[r2SCAN] Li2Sn5 (P4/mbm): NN Li–Sn separation = 2.98 Å
[r2SCAN] BaNb2O6 (barium metaniobate) (C2/m, no. 12): NN Nb–O separation = 1.81 Å, NN Ba–O separation = 2.66 Å
[r2SCAN+rVV10] Rb2KTlCl6 (P21/c): NN Tl–Cl separation = 2.59 Å, NN K–Cl separation = 2.99 Å, NN Rb–Cl separation = 3.26 Å
[r2SCAN] Ba2Ni2Ga3 (C2/m, no. 12): NN Ni–Ga separation = 2.43 Å, NN Ba–Ni separation = 3.14 Å
[r2SCAN] Sr2Pt4AgGe3 (P-4m2, no. 115): NN Pt–Ge separation = 2.44 Å, NN Pt–Ag separation = 2.66 Å, NN Sr–Pt separation = 3.30 Å
[r2SCAN] CsRb2Ga9 (I-4m2, no. 119): shortest Ga–Ga distance = 2.45 Å, NN Cs–Ga separation = 3.65 Å, shortest Rb–Rb distance = 3.70 Å
[r2SCAN+rVV10] K3At2Cl (P-3m1): NN K–Cl separation = 3.22 Å, NN K–At separation = 3.55 Å
[r2SCAN+rVV10] Fr3Cu2Cl6 (I4/mmm, no. 139): NN Cu–Cl separation = 2.39 Å, NN Fr–Cl separation = 3.43 Å
[r2SCAN] YCu2Zn2 (P4/nmm, no. 129): NN Cu–Zn separation = 2.42 Å, NN Y–Cu separation = 3.01 Å
[r2SCAN] BaCu5AuP2 (P4/mmm, no. 123): NN Cu–P separation = 2.28 Å, NN Cu–Au separation = 2.63 Å, NN Ba–P separation = 3.46 Å
[r2SCAN] SrCaSiS4 (Ama2, no. 40): NN Si–S separation = 2.13 Å, NN Ca–S separation = 2.68 Å, NN Sr–S separation = 2.93 Å
[r2SCAN+rVV10] Na2DyTmSe4 (P2/m, no. 10): NN Tm–Se separation = 2.82 Å, NN Dy–Se separation = 2.85 Å, NN Na–Se separation = 2.98 Å
[r2SCAN] Sr2Rh3IrGe4 (P-4m2, no. 115): NN Ir–Ge separation = 2.45 Å, NN Rh–Ge separation = 2.45 Å, NN Sr–Ge separation = 3.29 Å
[r2SCAN] Ag4Au4Te (I4/mmm, no. 139): shortest Ag–Ag distance = 2.85 Å, shortest Au–Au distance = 2.90 Å, NN Au–Te separation = 3.01 Å
[r2SCAN+rVV10] Li3CeU3Se8 (R-3m, no. 166): NN Li–Se separation = 2.86 Å, NN U–Se separation = 2.89 Å, NN Ce–Se separation = 2.94 Å
[r2SCAN+rVV10] Li2CeYTe4 (P2/m, no. 10): NN Li–Te separation = 3.02 Å, NN Y–Te separation = 3.09 Å, NN Ce–Te separation = 3.16 Å
[r2SCAN+rVV10] La2CeP3 (P-3m1, no. 164): NN Ce–P separation = 2.96 Å, NN La–P separation = 3.01 Å
[r2SCAN] Ca11Au4In9 (Cmmm): NN Ca–Au separation = 2.96 Å, shortest In–In distance = 3.05 Å, NN Au–In separation = 3.07 Å, NN Ca–In separation = 3.29 Å
[r2SCAN+rVV10] Tl2HgPaBr6 (P1, no. 1): NN Pa–Br separation = 2.75 Å, NN Tl–Br separation = 3.17 Å, NN Tl–Hg separation = 3.32 Å
[r2SCAN] Sc2SbSe (P4/mmm, no. 123): NN Sc–Sb separation = 2.85 Å, NN Sc–Se separation = 2.85 Å
[r2SCAN] Hf6Rh5Ir (Immm, no. 71): NN Hf–Rh separation = 2.72 Å, NN Hf–Ir separation = 2.80 Å
[r2SCAN] CePt2B (P6_222, no. 180): NN Pt–B separation = 2.12 Å, NN Ce–B separation = 3.05 Å
[r2SCAN] TaNb14Ru (P4/mmm, no. 123): NN Nb–Ru separation = 2.80 Å, shortest Nb–Nb distance = 2.83 Å, NN Ta–Nb separation = 2.86 Å
[r2SCAN] MgV4Ru5 (P4/mmm, no. 123): NN V–Ru separation = 2.48 Å, NN Mg–Ru separation = 2.76 Å